DFT results

Crystal & Space group & Functional & Result \\
\hline
tetragonal Mg$_{3}$In$_{5}$ & I4/mmm, tetragonal & DFT (r2SCAN) & unscreened plasma energy of free electrons 8.34 eV; least unscreened plasma energy over polarisations 7.84 eV; lowest plasmon 11.40 eV; plasmonic quality −ε1/ε2 at 633 nm 1.6; sunlight absorbed by an opaque piece 12 %; daylight through a 10 nm film 14 % \\
AgMo3O6(PO4)2 & P21/m & r2SCAN+U & magnetisation 0.045 T \\
Ca2Rh4AuSb3 & P-4m2 & DFT (r2SCAN) & interband ε2 (3 eV) 9.2; interband ε2 (5 eV) 6.2 \\
GdZnAsO & P4/nmm & DFT (r2SCAN) & field gradient Vzz (O) 0.47 ×10²¹ V/m²; field gradient's asymmetry (O) 0.00; quadrupole coupling size (O) 0.291 MHz; highest NQR line (O) 0.087 MHz \\
Cu5Ag2 & I4/mmm & DFT (r2SCAN) & colour CIELAB (L*) 87; colour CIELAB (a*) 3; colour CIELAB (b*) 6; colour CIELAB (C*) 7 \\
orthorhombic SrSbO$_{2}$Te & Cmcm, orthorhombic & DFT (r2SCAN) & bulk over shear modulus 2.60; longitudinal sound speed 3.53 km/s; transverse sound speed 1.78 km/s; mean sound speed 1.99 km/s; Debye temperature 209 K; minimum lattice thermal conductivity 0.49 W/(m K) \\
triclinic Li$_{4}$Cr$_{3}$V$_{3}$W$_{2}$O$_{16}$ & P1, triclinic & r2SCAN+U & volume 10.2 Å³/atom \\
hexagonal Ta$_{5}$Si$_{3}$N & P6$_{3}$/mcm, hexagonal & DFT (r2SCAN) & reflectance (450 nm) 45 %; reflectance (550 nm) 54 %; reflectance (633 nm) 59 %; reflectance (650 nm) 59 % \\